Computed values

Mg on the Al site at the (101)[010] symmetric tilt grain boundary in θ-CuAl2, substituting for Al 2.4 Å from the boundary plane, one solute atom per 0.92 nm²
functional: r2SCAN
remark: not checked against measurements; a lower structure of the clean boundary exists
E_seg relative to a substitutional site in bulk CuAl2 (negative if bound): -0.06 eV